{"compound": "Y2GaBSb4", "space_group": "Pm", "method": "DFT (PBEsol)", "density [g/cm³]": 5.907, "mean distance to the nearest neighbour [Å]": 2.543, "lattice constant a [Å]": 6.021, "lattice constant b [Å]": 4.017, "lattice constant c [Å]": 8.664, "β of the conventional cell [°]": 90.98}
{"compound": "RuO2", "space_group": "Fm-3m", "method": "DFT (r2SCAN)", "density [g/cm³]": 7.978, "mean distance to the nearest neighbour [Å]": 2.080, "lattice constant a [Å]": 4.803, "shortest distance from Ru to another atom [Å]": 2.080, "expt.": "RuO2 (tetragonal, P42/mnm): density = 6970 kg/m³, or 6.97 g/cm³ (298 K)"}